Computed values

| formula | space group | functional | energy of mixing from LiNbO3 and LiTaO3 in the R3c structure [meV/atom] |
|---|---|---|---|
| ordered LiTa0.5Nb0.5O3 | No. 146 | PET-MAD-S 1.6+D3(BJ) (machine-learned potential) | 1.925 |